- Ga4N3Cl3, 2D slab, -2% uniaxial strain along the shortest lattice vector: DFT (LDA) resulting in-plane strain in the transverse direction 0.796 %
- WMoS4, 2D slab, uniaxial strain of +0.75% in the sheet plane, transverse to the shortest primitive vector: DFT-PBE resulting in-plane strain in the transverse direction -0.173 %
- WMoSe4, 2D slab, uniaxial strain of +1.5% in the sheet plane, transverse to the shortest primitive vector: DFT-PBEsol resulting in-plane strain in the transverse direction -0.272 %
- Bi3AsSe6, sheet, +4.8% uniaxial strain along a shortest lattice vector: DFT-PBE resulting in-plane strain in the transverse direction -1.335 %
- WSeTe, sheet, -1% uniaxial strain in its plane, at right angles to a shortest lattice vector: DFT-PBEsol resulting in-plane strain in the transverse direction 0.168 %
- In2GaSe2S, 2D slab, -1.5% uniaxial strain along the shortest lattice vector: DFT-PBEsol resulting in-plane strain in the transverse direction 0.412 %
- WReS4, sheet, -1% uniaxial strain in its plane, at right angles to a shortest lattice vector: DFT (LDA) resulting in-plane strain in the transverse direction 0.251 %
- HfSnS4, 2D slab, +4.5% uniaxial strain along the shortest lattice vector: DFT-PBEsol resulting in-plane strain in the transverse direction -1.169 %
- In4Te2SeS, sheet, -1.5% uniaxial strain along a shortest lattice vector: DFT-PBE resulting in-plane strain in the transverse direction 0.373 %
- SbNbTe4, 2D slab, uniaxial strain of +3% in the sheet plane, transverse to the shortest primitive vector: DFT-PBEsol resulting in-plane strain in the transverse direction -0.826 %
- PbSn3O4, 2D slab, +1.2% uniaxial strain along the shortest lattice vector: DFT-PBEsol resulting in-plane strain in the transverse direction -1.012 %
- ZrSnSe2Te2, 2D slab, +2.4% uniaxial strain along the shortest lattice vector: DFT-PBEsol resulting in-plane strain in the transverse direction -0.772 %
- TiBr2, sheet, +1.2% uniaxial strain along a shortest lattice vector: DFT (r2SCAN) resulting in-plane strain in the transverse direction -0.126 %
- CdNi2Br6, sheet, +1% uniaxial strain in its plane, at right angles to a shortest lattice vector: DFT-PBEsol resulting in-plane strain in the transverse direction -0.260 %
- In6TeSSe4, 2D slab, uniaxial strain of +0.8% in the sheet plane, transverse to the shortest primitive vector: DFT (r2SCAN) resulting in-plane strain in the transverse direction -0.220 %
- BiSb3Se2Te4, sheet, -0.5% uniaxial strain along a shortest lattice vector: DFT-PBEsol resulting in-plane strain in the transverse direction 0.111 %
- Ti2Sn2S7Se, 2D slab, +3.2% uniaxial strain along the shortest lattice vector: DFT-PBEsol resulting in-plane strain in the transverse direction -1.068 %
- HfVS4, 2D slab, uniaxial strain of +0.8% in the sheet plane, transverse to the shortest primitive vector: DFT-PBE resulting in-plane strain in the transverse direction -0.133 %
- ScBiSb2Se2Te4, 2D slab, +1.5% uniaxial strain along the shortest lattice vector: DFT-PBE resulting in-plane strain in the transverse direction -0.344 %
- Bi4SeTe5, 2D slab, +1% uniaxial strain along the shortest lattice vector: DFT-PBE resulting in-plane strain in the transverse direction -0.260 %
- CrTaSe4, 2D slab, -0.8% uniaxial strain along the shortest lattice vector: DFT-PBEsol resulting in-plane strain in the transverse direction 0.074 %
- Ta2PdSe6, 2D slab, uniaxial strain of -1.6% in the sheet plane, transverse to the shortest primitive vector: DFT-PBEsol resulting in-plane strain in the transverse direction 0.207 %
- WMoS3Se, 2D slab, uniaxial strain of +0.8% in the sheet plane, transverse to the shortest primitive vector: DFT (r2SCAN) resulting in-plane strain in the transverse direction -0.176 %
- W2SSe3, sheet, +1% uniaxial strain in its plane, at right angles to a shortest lattice vector: DFT (r2SCAN) resulting in-plane strain in the transverse direction -0.204 %
- CoMoS2Se2, sheet, -3% uniaxial strain in its plane, at right angles to a shortest lattice vector: DFT-PBE resulting in-plane strain in the transverse direction 1.706 %
- HfSnSe4, 2D slab, +1% uniaxial strain along the shortest lattice vector: DFT-PBE resulting in-plane strain in the transverse direction -0.346 %
- GeSnS2Se2, sheet, +1.2% uniaxial strain along a shortest lattice vector: DFT (r2SCAN) resulting in-plane strain in the transverse direction -0.325 %
- BiNbSe4, 2D slab, uniaxial strain of +1.5% in the sheet plane, transverse to the shortest primitive vector: DFT (LDA) resulting in-plane strain in the transverse direction -2.116 %
- YCI, sheet, +0.75% uniaxial strain along a shortest lattice vector: DFT-PBEsol resulting in-plane strain in the transverse direction -0.113 %
- AgInI2, 2D slab, +1.6% uniaxial strain along the shortest lattice vector: DFT-PBE resulting in-plane strain in the transverse direction -0.101 %
- TaSnS4, 2D slab, uniaxial strain of +1.5% in the sheet plane, transverse to the shortest primitive vector: DFT-PBEsol resulting in-plane strain in the transverse direction -0.288 %
- WMoO6, sheet, -2.4% uniaxial strain along a shortest lattice vector: DFT-PBE resulting in-plane strain in the transverse direction 0.602 %